1. tetragonal tungsten silicide (WSi<sub>2</sub>) (space group I4/mmm, tetragonal), at stoichiometry: RPBE + transition-state theory with r2SCAN vibrations (remark: the same calculation in r2SCAN missed its lab check on diffusion in compounds; may not be converged with the cell's size; a lower path may exist) Arrhenius activation energy at 300 °C of the net-transport (not tracer) diffusivity of Si (along c) 2.84 eV, log10 of the net-transport (not tracer) diffusivity of Si in cm²/s at 100 °C (along c) -39.1, log10 of the net-transport (not tracer) diffusivity of Si in cm²/s at 300 °C (along c) -25.7, log10 of the net-transport (not tracer) diffusivity of Si in cm²/s at 400 °C (along c) -22.0